## polar orthorhombic (Pca21) HfO2 with Dy on 12.5% of the cation sites and compensating vacancies on 3.12% of the O sites, stress-free, one quasi-random Hf28Dy4O62 cell
r²SCAN+rVV10 results
remark: not checked against measurements; 4f levels left out
calculated energy band gap (counting any defect levels): 4.26 eV